DFT results

ωB97X-D3(BJ) predicts that gaseous OsCp⁺ (singlet, cation of: (cyclopentadienyl)osmium) has a zero-point energy EZP of 2.336 eV.
ωB97X-D3(BJ) gives gaseous RuH2(CO)⁺ (doublet, rearranged, cation of: carbonyldihydridoruthenium) (remark: a ground state's spin is unsure) a zero-point energy EZP of 0.641 eV, a lowest normal-mode frequency (harmonic) of 337 cm^-1 and a highest ν_harm of 2570 cm^-1.
ωB97X-D3(BJ) predicts that gaseous Ti(NMe2)2(OH)⁺ (singlet, cation of: bis(dimethylamido)(hydroxo)titanium) has a zero-point energy EZP of 4.874 eV.
ωB97X-D3(BJ) gives gaseous SiF(OH)3⁺ (doublet, cation of: fluorotrihydroxysilane) a zero-point energy EZP of 1.234 eV, a lowest normal-mode frequency (harmonic) of 174 cm^-1 and a highest ν_harm of 3888 cm^-1.
ωB97X-D3(BJ) predicts that gaseous B(OH2)⁺ (singlet, cation of: aquaboron) has a zero-point energy EZP of 0.650 eV.
ωB97X-D3(BJ) predicts that gaseous MoO2Et (name: ethyldioxomolybdenum) has a zero-point energy EZP of 1.918 eV.
ωB97X-D3(BJ) predicts that gaseous Si(nPr)F3 (name: trifluoro(propyl)silane) has a zero-point energy EZP of 2.841 eV.
ωB97X-D3(BJ) gives gaseous NiCpH⁺ (doublet, rearranged, cation of: (cyclopentadienyl)hydridonickel) a zero-point energy EZP of 2.592 eV.
ωB97X-D3(BJ) gives gaseous SiBr(OMe)⁻ (doublet, anion of: bromo(methoxo)silicon) a zero-point energy EZP of 1.162 eV, a lowest normal-mode frequency (harmonic) of 91 cm^-1 and a highest ν_harm of 3071 cm^-1.
ωB97X-D3(BJ) predicts that gaseous TiF(NH2) (name: amidofluorotitanium) has a zero-point energy EZP of 0.699 eV, a lowest normal-mode frequency (harmonic) of 125 cm^-1 and a highest ν_harm of 3641 cm^-1.
ωB97X-D3(BJ) predicts that gaseous GeMe2(OH)2⁺ (doublet, cation of: dihydroxydimethylgermane) has a zero-point energy EZP of 2.692 eV.
ωB97X-D3(BJ) predicts that gaseous CuF⁻ (doublet, anion of: copper monofluoride) has a zero-point energy EZP of 0.028 eV and an ω_harm of 445 cm^-1.
ωB97X-D3(BJ) predicts that gaseous PH (name: phosphorus monohydride) has a zero-point energy EZP of 0.149 eV and an ω_harm of 2409 cm^-1.
ωB97X-D3(BJ) gives gaseous IrH2F2 (name: difluorodihydridoiridium) a zero-point energy EZP of 0.523 eV, a lowest normal-mode frequency (harmonic) of 137 cm^-1 and a highest ν_harm of 2538 cm^-1.
ωB97X-D3(BJ) predicts that gaseous LaCl3(OMe2)⁻ (doublet, anion of: trichloro(dimethyl ether)lanthanum) has a zero-point energy EZP of 2.298 eV.
ωB97X-D3(BJ) gives gaseous Ir(PF3)3⁺ (singlet, cation of: tris(trifluorophosphine)iridium) a zero-point energy EZP of 0.928 eV.
ωB97X-D3(BJ) gives gaseous WCpH2⁻ (triplet, anion of: (cyclopentadienyl)dihydridotungsten) a zero-point energy EZP of 2.610 eV.
ωB97X-D3(BJ) predicts that gaseous RhCl4⁺ (singlet, cation of: rhodium tetrachloride) has a zero-point energy EZP of 0.144 eV, a lowest normal-mode frequency (harmonic) of 80 cm^-1 and a highest ν_harm of 473 cm^-1.
ωB97X-D3(BJ) gives gaseous MgI(OH)⁺ (doublet, cation of: hydroxoiodomagnesium) a zero-point energy EZP of 0.356 eV, a lowest normal-mode frequency (harmonic) of 57 cm^-1 and a highest ν_harm of 4052 cm^-1.
ωB97X-D3(BJ) gives gaseous InF2(NH2) (name: amidodifluoroindium) a zero-point energy EZP of 0.782 eV, a lowest normal-mode frequency (harmonic) of 104 cm^-1 and a highest ν_harm of 3681 cm^-1.
ωB97X-D3(BJ) gives gaseous MgCl(NMe2) (name: chloro(dimethylamido)magnesium) a zero-point energy EZP of 2.256 eV.
ωB97X-D3(BJ) gives gaseous GaCl2(NMe3) (name: dichloro(trimethylamine)gallium) a zero-point energy EZP of 3.453 eV.
ωB97X-D3(BJ) predicts that gaseous La(NH2)3⁻ (doublet, anion of: triamidolanthanum) has a zero-point energy EZP of 1.872 eV.
ωB97X-D3(BJ) gives gaseous Ni(CO)3(OH2)⁺ (doublet, cation of: aquatricarbonylnickel) a zero-point energy EZP of 1.283 eV.
ωB97X-D3(BJ) predicts that gaseous TaF5(py)⁺ (doublet, cation of: pentafluoro(pyridine)tantalum) has a zero-point energy EZP of 2.735 eV.
ωB97X-D3(BJ) gives gaseous AlMe(SMe) (name: (methanethiolato)(methyl)aluminium) a zero-point energy EZP of 2.033 eV.
ωB97X-D3(BJ) predicts that gaseous GaMe3(C2H4)⁻ (doublet, anion of: (ethylene)trimethylgallium) has a zero-point energy EZP of 4.231 eV.
ωB97X-D3(BJ) gives gaseous LuOF⁺ (doublet, cation of: fluorooxolutetium) a zero-point energy EZP of 0.090 eV.
ωB97X-D3(BJ) predicts that gaseous GeMe2I (name: iododimethylgermanium) has a zero-point energy EZP of 2.013 eV.
ωB97X-D3(BJ) predicts that gaseous InMe(SH)⁻ (singlet, anion of: methyl(sulfanyl)indium) has a zero-point energy EZP of 1.157 eV, a lowest normal-mode frequency (harmonic) of 58 cm^-1 and a highest ν_harm of 3090 cm^-1.
ωB97X-D3(BJ) gives gaseous Ir(OH)3 (name: trihydroxoiridium) a zero-point energy EZP of 1.189 eV, a lowest normal-mode frequency (harmonic) of 200 cm^-1 and a highest ν_harm of 3766 cm^-1.
ωB97X-D3(BJ) gives gaseous TiCl4(PH3)⁻ (doublet, anion of: tetrachloro(phosphine)titanium) a zero-point energy EZP of 0.874 eV.